Computed values

1. GdZnSi [P-6m2]: GGA-PBE calculated energy gap 0.0 eV
2. GeAsF7 [P1]: rev-vdW-DF2 net magnetization 0.0 μB/atom
3. Cr2BeB6 [P6/mmm]: r²SCAN D_calc 4.31 g/cm3, ΔE vs. competing phases 81 meV per atom, atomization energy per atom 5.51 eV atom⁻¹, density of states at the Fermi level 0.21 per eV per atom
4. UV2O6 [P-31m]: r²SCAN+rVV10 D_calc 7.07 g/cm3, ΔE vs. competing phases 0 meV per atom, atomization energy per atom 6.71 eV atom⁻¹, density of states at the Fermi level 0.31 per eV per atom
5. Cs2AgF6 [I4/mmm]: r²SCAN (remark: the magnetic order is undecided) net magnetization 0.0 μB/atom
6. AgMgGaF6 [Imma]: r²SCAN atomic volume 15 Å³/atom
7. NaBa2IO6 [Fm-3m]: r²SCAN D_calc 5.95 g/cm3, ΔE vs. competing phases -80 meV per atom, atomization energy per atom 4.35 eV atom⁻¹
8. N2S5F2 [P1]: r²SCAN+rVV10 formation energy per atom -0.1 eV atom⁻¹
9. GdCrIr4 [Cmmm]: r²SCAN atomic volume 17 Å³/atom
10. La5Cr3Tc3O18 [Cm]: r²SCAN net magnetization 0.0 μB/atom
11. LiYbAs [Pnma]: r²SCAN formation energy per atom -1.2 eV atom⁻¹
12. I-Cu2WS4 [I-42m]: r²SCAN+rVV10 formation energy per atom -0.5 eV atom⁻¹
13. Mn2Be2Al [I4/mmm]: r²SCAN D_calc 4.16 g/cm3, atomization energy per atom 3.38 eV atom⁻¹, density of states at the Fermi level 0.382 per eV per atom
14. ordered K0.5Li0.5F [Pna21]: r²SCAN D_calc 2.50 g/cm3, ΔE vs. competing phases 54 meV per atom, atomization energy per atom 4.04 eV atom⁻¹
15. NaMnO2 [Pmmn]: HSE calculated energy gap 3.6 eV
16. PrRh2Si2 [I4/mmm]: GGA-PBE atomic volume 17 Å³/atom